Computed values

[RPBE + transition-state theory with r2SCAN vibrations] Si2 Ti1 (Cmcm), stoichiometric crystal (remark: the same calculation in r2SCAN missed its lab check on diffusion in compounds; leaves out a mechanism that could be faster; a lower path may exist): activation energy for net-transport (not tracer) diffusion of Ti along the a axis at 300 °C = 3.79 eV, log10 of the mass-transport (non-tracer) diffusion coefficient of Ti along the a axis in cm²/s at 100 °C = -50.5, log10 of the mass-transport (non-tracer) diffusion coefficient of Ti along the a axis in cm²/s at 300 °C = -32.7, log10 of the mass-transport (non-tracer) diffusion coefficient of Ti along the a axis in cm²/s at 400 °C = -27.7